{"compound": "orthorhombic lead zirconate", "system": "Mn_i", "method": "r²SCAN", "remark": "a lower state may be missing", "μ_Mn in the PAW sphere at defect charge state q = 0 [Bohr magnetons]": 3.26, "μ_Mn in the PAW sphere at defect charge state q = -1 [Bohr magnetons]": 3.72, "μ_Mn in the PAW sphere at defect charge state q = -4 [Bohr magnetons]": 3.37, "μ_Mn in the PAW sphere at defect charge state q = -5 [Bohr magnetons]": 2.31}
{"compound": "the reaction Al(CH3)3* → Al(CH3)2* + CH3* on Mo(321) precovered with 7.2 CH3 per nm²", "system": "1.11 nm² cell", "method": "r²SCAN+rVV10//rev-vdW-DF2", "remark": "the same calculation in rev-vdW-DF2 missed its lab check on clean surfaces' barriers; it may split as it lands; the saddle has no imaginary mode on a rigid slab; the layer rearranges into a higher form than its reference, and a lower one may exist; the search may have missed a lower arrangement of the layer", "reaction barrier measured from the adsorbed reactant [eV]": 0.71}
{"compound": "zinc-blende GaAs", "space_group": "F-43m", "system": "Mg on Ga's site next to S on As's site, charge 0, C3v symmetry, local vibrational mode: the 2nd highest of 2, 2-fold degenerate", "method": "r²SCAN", "Δω_harm (²⁴Mg → ²⁶Mg at the defect Mg) [cm^-1]": -9.2}
{"compound": "(111) face of bare nickel", "system": "ordered monolayer of the thiol C18H38S (R-SH → RS* + ½ H2, R = octadecyl), 4.81 molecules per nm², 1 per cell", "method": "optB88-vdW on rev-vdW-DF2 geometries", "remark": "not checked against measurements", "per-molecule reaction energy ΔEr (from the uncoated surface and gaseous reactant, ΔEr < 0 favorable) [eV]": -3.67}
{"compound": "inward diffusion of O at hexagonal MoSi2(10-11) terminated by Si", "system": "the most weakly bound atom of an adsorbed layer of 5.6 O atoms/nm² (4 per cell), with the others left on the surface, from its most stable site on the surface to that up to 2.15 Å deep", "method": "BEEF-vdW + harmonic transition-state theory on rescaled rev-vdW-DF2 geometries and vibrations", "remark": "not checked against measurements; rough, as the saddle is mainly a motion of other atoms; the saddle leads to a state with a displaced host atom", "log10 k (k in s⁻¹) at 200 °C": -9.2, "log10 k (k in s⁻¹) at 300 °C": -5.3, "log10 k (k in s⁻¹) at 400 °C": -2.5}
{"compound": "HfC", "space_group": "Fm-3m", "system": "interstitial Cl, most stable site, Cl takes a site of C and pushes that atom out, Cl next to 6 Hf and 2 C, host C displaced off the lattice sites", "method": "r²SCAN", "nearest Cl–Hf separation [Å]": 2.51, "nearest Cl–C separation [Å]": 2.79, "off-centre distance of chlorine from the closest ideal carbon site (vacated) [Å]": 0.02}
{"compound": "gaseous P(OMe)3", "system": "name: trimethoxyphosphine", "method": "binary-encounter-Bethe (BEB) theory on G0W0 levels//ωB97X-D3(BJ)", "remark": "not checked against measurements", "Maxwellian EII rate coefficient at kT_e = 2 eV [m³/s]": 3.3e-16, "Maxwellian EII rate coefficient at kT_e = 3 eV [m³/s]": 2.8e-15, "Maxwellian EII rate coefficient at kT_e = 5 eV [m³/s]": 1.9e-14, "Maxwellian EII rate coefficient at kT_e = 10 eV [m³/s]": 1.1e-13}
{"compound": "gas-phase Rh(hfac)(CO)2 + CH3OH ⟶ Rh(CH3O)(CO)2 + Hhfac", "system": "Hhfac: hexafluoroacetylacetone (enol), hfac: hexafluoroacetylacetonate", "method": "ωB97M-V//ωB97X-D3(BJ)", "remark": "this method missed its lab check on transition metals' reaction enthalpies", "ΔrH(298 K) [kJ mol⁻¹]": 167.2, "reaction free energy ΔG at 100 °C and 1 bar [kJ mol⁻¹]": 150.7, "reaction free energy ΔG at 200 °C and 1 bar [kJ mol⁻¹]": 146.3, "reaction free energy ΔG at 300 °C and 1 bar [kJ mol⁻¹]": 141.8, "reaction free energy ΔG at 400 °C and 1 bar [kJ mol⁻¹]": 137.5}
{"compound": "amorphous Ga-Zn mixed oxide with a molar Ga-to-Zn ratio of 2:1", "system": "O atom (bonded to 1 Ga and 2 Zn; 3.78 Å from the defect) at interstitial H (charge -1; as a hydroxyl; nearest metals Ga at 2.4 Å, Zn at 2.4 Å, Zn at 2.5 Å, Ga at 3.0 Å and Ga at 3.4 Å)", "method": "LAK on r²SCAN geometries", "remark": "such values missed their lab check; a learned potential made the glass; metals trap two of the electrons; includes a lasting rearrangement of the glass", "nuclear quadrupole coupling constant C_Q of ¹⁷O [MHz]": 4.13}
{"compound": "pre-reactive complex of the abstraction MoOCl3 + SiCl3 → MoOCl2 + SiCl4 in the gas phase", "system": "triplet", "method": "ωB97M-V//ωB97X-D3(BJ)", "remark": "not checked against measurements", "ΔH_298 with respect to the isolated reactants [kJ mol⁻¹]": -51.2}
{"compound": "wurtzite GaN with Li on 8.33% of the cation sites and Hf on 16.7% of the cation sites", "system": "stress-free, one quasi-random Ga36Hf8Li4N48 cell, uniform polarization reversal through the layered hexagonal structure", "method": "r²SCAN+rVV10", "average anion displacement during polarization switching, measured against the cations [Å]": 1.220, "path-averaged effective charge of an anion [e]": -3.01}
{"compound": "NiSi2", "space_group": "Fm-3m", "system": "Ag migration by the vacancy mechanism, starting from Ag on Ni's site and a vacancy of Ni, whose lowest pair has Ag moved to Si's site", "method": "r²SCAN", "remark": "this method missed its lab check; an upper bound", "activation energy of diffusion at a fixed vacancy concentration [eV]": 2.62}
{"compound": "monoclinic zirconia", "system": "Ge_Zr-Si_Zr, charge -1, spin 1/2, about C1 symmetry, nucleus: Si with 4 O at 1.65 to 1.71 Å, part of the defect, 3.95 Å from the atom with the most spin", "method": "HSE06", "remark": "this charge is never the stable one", "Voronoi atomic spin population ρ [electrons]": 0.001, "l = 1 component of the spin population in the atom's PAW sphere [electrons]": 0.001}
{"compound": "amorphous In-Ga mixed oxide with a molar In-to-Ga ratio of 2:1", "system": "O atom (bonded to 3 In; 3.32 Å from the defect) at an O vacancy (charge 0; the missing O was bonded to 1 In and 2 Ga; nearest metals In at 1.5 Å, Ga at 1.9 Å, In at 3.2 Å, Ga at 3.2 Å and Ga at 3.4 Å)", "method": "HSE06 on r²SCAN geometries", "remark": "such values missed their lab check; a learned potential made the glass; includes a lasting rearrangement of the glass", "nuclear quadrupole coupling constant C_Q of ¹⁷O [MHz]": 5.55}
{"compound": "Ge(100)-(2×1)-H with singly H-terminated dimer atoms", "system": "reaction Ge-H* + SiH(NMe2)3 → Ge-NMe2* + SiH2(NMe2)2 (ligand's swap with surface hydrogen), 1.28 nm² cell", "method": "RPBE//r²SCAN+rVV10", "remark": "not checked against measurements; a lower path may exist", "E_act, greatest rise from an energy minimum to a first-order saddle point [eV]": 2.07, "ΔE‡ measured from the infinitely separated reactants [eV]": 2.54, "reverse activation barrier, largest minimum-to-saddle rise [eV]": 1.44, "energetic span δE, max(Ej − Ei) with state j after state i, desorption included [eV]": 2.54}
{"compound": "SiH2Cl2(ads) → SiHCl2(ads) + H(ads) on Si-terminated CoSi2(111), CO-precovered at 3.6 nm⁻²", "system": "1.12 nm² cell", "method": "optB88-vdW//rev-vdW-DF2", "remark": "the same calculation in rev-vdW-DF2 missed its lab check on clean surfaces' barriers; the clean surface's value is doubtful; it binds differently on the clean surface", "transition-state energy relative to that on the clean surface, both referenced to the gas phase [eV]": 0.38}
{"compound": "vacancy-compensated La-doped Pca2₁ Hf0.5Zr0.5O2, La on 12.5% of cation sites and vacancies on 3.12% of O sites", "system": "(001) film at 0% biaxial strain, one quasi-random Hf14Zr14La4O62 cell, uniform polarization reversal with oxygen crossing the cation planes, through Pbcm", "method": "HSE06 on r²SCAN+rVV10 geometries", "remark": "includes an atom's hop to another site", "calculated band gap Eg (at the transition state) [eV]": 4.45}
{"compound": "α-cristobalite SiO2(101) surface with 4.9 single silanol groups per nm²", "system": "band of the bend of CH bonded to two C and Hf (the 4th highest in wavenumber of 5 such; 2 modes per cell) at the reacting site before the step O-Hf(C5H5)(OH)2* + H2O → O-Hf(OH)3* + CpH (earlier: HfCp(NMe2)3 binds at O-H and loses NMe2 as HNMe2, then H2O replaces the grafted group's NMe2 with OH, releasing HNMe2 (twice)), 1.6 nm² cell", "method": "PBEsol", "remark": "not checked against measurements; rough, from few k-points", "IIR per cell (in-plane, x + y) [km/mol]": 32}
{"compound": "wurtzite-phase ZnO (10-10), bare prior to replacing O with 2 F (4.5 per square nanometre)", "system": "recoil ejection of ZnF from the surface, kick along the outward normal to the group ZnF as a whole with ligands that it shared with its neighbours, which has 1 Zn-O, 4 Zn-F and 1 F-Zn bonds to the surface and whose Zn lies 0.88 Å below the highest atom, 1.34 nm² cell at 0 K, one trajectory after a recoil of 7.219 eV, the departing fragment being the kicked atoms with any ligands that hung on them, less any that have broken away", "method": "r²SCAN molecular dynamics", "remark": "may be off, as the trajectory didn't conserve energy well", "largest surface-ward force on the departing fragment [eV/Å]": 2.75, "Δz at F_max for the departing fragment [Å]": 2.12}
{"compound": "F-43m phase of BP with C-for-P substitution at 6.25% of the P positions (doping level 2.7×10²¹ cm⁻³)", "system": "periodic array of neutral dopants, at the undoped r2SCAN lattice, no spin-orbit coupling", "method": "LAK on r²SCAN geometries", "remark": "not checked against measurements", "depth of EF below the valence-band edge for rigid undoped-host bands with the same hole count [eV]": 0.556, "g(EF) of the undoped host in the rigid-band model at equal hole concentration [per eV per cm³]": 7.8e+21}
{"compound": "reaction Ni(iPr-dad)2* → Ni(iPr-dad)* + iPr-dad* on Ni/Si-terminated NiSi(111) precovered with 0.6 iPr-dad per nm²", "system": "1.54 nm² cell, iPr-dad: 1,4-diisopropyl-1,4-diazabutadiene", "method": "rev-vdW-DF2", "remark": "this method missed its lab check on clean surfaces' barriers; the layer rearranges into a higher form than its reference, and a lower one may exist; any barrier to entering the layer is left out; DFT didn't follow the whole path", "saddle-point energy with respect to the gaseous reactant [eV]": -0.61}
{"compound": "bare hex-La2O3(0001)", "system": "ordered monolayer of the carboxylic acid C9H18O2 (R-COOH → RCOO* + H*, R = octyl, H* on a surface anion), 2.99 molecules per nm², 2 per cell", "method": "BEEF-vdW on rev-vdW-DF2 geometries", "remark": "not checked against measurements; includes a rearrangement of the surface", "per-molecule reaction energy ΔEr (from the uncoated surface and gaseous reactant, ΔEr < 0 favorable) [eV]": -2.08}
{"compound": "Mo3Si", "space_group": "Pm-3n", "system": "Re migration by the vacancy mechanism, on Mo's site, paired with a vacancy of Mo", "method": "r²SCAN", "net Bader charge of the Re atom in the transition state [e]": -0.64, "magnetic moment of Re at the transition state [Bohr magnetons]": 0, "V_rel (saddle point) [Å3]": -2.5, "shortest Re–Si separation in the transition-state geometry [Å]": 2.40, "shortest Re–Mo separation in the transition-state geometry [Å]": 2.49}
{"compound": "bare monoclinic HfO2(001)", "system": "ordered monolayer of the carboxylic acid C12H25NO2 (R-COOH → RCOO* + H*, R = 11-aminoundecyl, H* on a surface anion), 3.79 molecules per nm², 1 per cell", "method": "rev-vdW-DF2", "remark": "this kind of calculation missed its lab check; such tilts were far too large; includes a rearrangement of the surface", "tail-group tilt (from surface normal) [degrees]": 49}